DFT results

Formula; Symmetry; System; Functional; Remark; Result
Ba₂IrO₆; P6₃mc, No. 186; V(Ir)×, calculated in a cell of 54 atoms; BLYP; -; density of states within about 0.4 eV of the Fermi energy 0.566 states/eV per atom
Mg4SnGe3N8; P1; -; r²SCAN; -; mean atomic volume 12.3 Å3/atom
Mg7NiO8; P4/mmm; -; EV93; doubtful; calculated maximum bandgap in the neighbourhood of the Fermi energy 0.429 eV
Hf₃Ti₂Se₉Te; P3m1, No. 156; Hᵢ×, 45-site supercell, all Δμ = 0 relative to the elemental phases; r2SCAN+D3(BJ); -; defect formation energy 0.85 eV
Fe₃In₄; C2/m, No. 12; -; HSE06; -; net spin moment 1.09 μ_B/atom
Li₂ScMnS₄; P2/m, No. 10; Cd(Sc), 1/4 substitution; HSE06; -; "density of states within about 0.4 eV of the Fermi energy 0.115 states/eV per atom; degree of spin polarisation around E_F 89.68 %; total spin moment per cell 15 μB; maximum site-projected spin moment 3.961 μB"
Ti₂Pt₉Pd; P4/mmm, No. 123; Co(Pt) (site 3 of 4), 1/18 substitution; LDA; doubtful: it includes the strain energy of another functional's geometry; substitution energy E_sub 0.68 eV
Ag14SnGe; Amm2; neutral O interstitial, 32-atom cell; HISS; -; density of states within about 0.4 eV of the Fermi energy 0.241 states/eV per atom
CaPdPtGe₂; I-4m2, No. 119; (1 0 0) facet, slab thickness = 8.6 Å; MGGAC; -; WF 4.05 eV
KNa2AcI6; R3; neutral Na vacancy (site 2 of 2), 30-atom cell; GGA-PBEsol; -; "total spin moment per cell 1 μB; maximum site-projected spin moment 0.128 μB"
Mg₂TiPd₉; P4/mmm, No. 123; Sc(Ti), 1/4 substitution; r²SCAN; -; substitution energy E_sub -0.63 eV
Zr₂FePd; P4/mmm, No. 123; (1 1 0) facet, slab thickness = 9.0 Å; r²SCAN; -; WF 3.79 eV
Ca₃Ag₄Al₇; P-1, No. 2; V(Al)× (10-fold site), 28-site supercell, all Δμ = 0 relative to the elemental phases; r2SCAN+rVV10; doubtful: it includes the strain energy of another functional's geometry; defect formation energy 1.42 eV
Hf₄Bi₂SbP; P-3m1, No. 164; As(Sb), 1/4 substitution; SevenNet-0 (machine-learned potential); -; substitution energy E_sub -1.36 eV
Mg5Ni; P4/mmm; (110) surface, 8.8 Å film; r2SCAN+rVV10; -; surface energy per unit area 1.04 J/m²
Sn₂TeSe₆; -; Te(Sn)× in a sheet, calculated in a cell of 27 atoms; r²SCAN; -; CBM depth below vacuum 4.98 eV
TiPdIn; -; (10-10) film, about 8 Å thick; optB88-vdW; -; WF 4.99 eV
Zr₄InSiC₂; P-6m2, No. 187; Si(In)×, calculated in a cell of 32 atoms; r²SCAN; -; "mean outward NN displacement Δr around the defect -0.031 Å; largest atomic shift in the host crystal 0.068 Å"
LaCoIn₅; P4/mmm, No. 123; -; PBEsol+DMFT; -; "largest lasting magnetic moment of any d shell in the paramagnetic regime 0.165 μB; maximum equal-time d-shell moment 1.414 μB"
NbCu₂; I4/mmm, No. 139; (1 0 0) facet, slab thickness = 5.4 Å; r²SCAN; -; density of states within about 0.2 eV of the Fermi energy 1.266 states/eV per atom
SnGe₃Si₂N₈; C2/m, No. 12; V(Ge)× (6-fold site), calculated in a cell of 28 atoms; BEEF-vdW; doubtful: the moment doesn't fit the electron count, so bands are partly filled on this k-mesh; "total spin moment per cell 3.159 μB; maximum site-projected spin moment 0.381 μB"
Cu₂ZnGeTe₄; I-42m, No. 121; Sn(Zn), 1/4 substitution; WC; -; calculated gap between the highest occupied and lowest unoccupied levels 0.000 eV
Na3Ba3SbBi2; P-62m; -; BEEF-vdW; -; calculated bandgap energy 0.59 eV
TaNb12Sb3; Pmmm; Ti substituting for Nb (site 3 of 5), 8.33% Ti; HSE06; -; density of states within about 0.4 eV of the Fermi energy 0.635 states/eV per atom